[PBEsol ΔSCF on r²SCAN+rVV10 geometries] hydroxylated wurtzite ZnO(10-10), with 3.0 terminal OH, 3.0 bridging OH and 3.0 H2O per nm², In atom (in C2H6In; bonded to 2 C, and to 2 O of the surface) of the adsorbed product of the step O-H* + InMe3 → O-InMe2* + CH4, coverage 0.75 per nm² (remark: not checked against measurements; the product may have lower forms): In 3d5/2 binding energy shift relative to In bonded to 3 C in gas-phase trimethylindium = -1.21 eV
[r²SCAN ΔSCF on r²SCAN+rVV10 geometries] TiN(111), with a full layer of O in the places of the next N, and H on one O in three, In atom (in C2H6In; bonded to 2 C, and to 2 O of the surface) of the adsorbed product of the step O-H* + InMe3 → O-InMe2* + CH4, coverage 1.08 per nm² (remark: not checked against measurements; an idealized termination; the product may have lower forms): work-function-corrected In 3d5/2 core-level shift relative to In bonded to 3 C in gaseous InMe3 (adsorbate-free surface Φ added) = -1.78 eV, initial-state part of the In 3d5/2 shift (relative to In bonded to 3 C in gaseous InMe3, after adding the adsorbate-free surface's work function) = 0.12 eV, final-state (screening) part of the In 3d5/2 shift (relative to In bonded to 3 C in gaseous InMe3, after adding the adsorbate-free surface's work function) = -1.90 eV
[HSE06 ΔSCF on r²SCAN+rVV10 geometries] OH-terminated α-cristobalite SiO2(101) bearing 4.9 single Si–OH groups per square nanometer, In atom (bonded to 2 C and O, and to O of the surface) of intact adsorbed InMe2(OiPr), 0.61 nm⁻² coverage (remark: not checked against measurements; at best metastable, as a reacted form is lower): core-level In 3d5/2 binding-energy shift (relative to In bonded to O and 2 C in gaseous InMe2(OiPr)) = -0.13 eV